Simulation summary

Compound & Symmetry & System & Theory & E_surf [J/m²] \\
\hline
Sr5Ga2 & C2/c & (001) surface plane, t_film = 8.1 Å & r²SCAN & 0.57 \\
Rb4IrO4 & C2/m & (010) surface plane, t_film = 12.9 Å & MACE-MPA-0+D3(BJ) (machine-learned potential) & 0.71 \\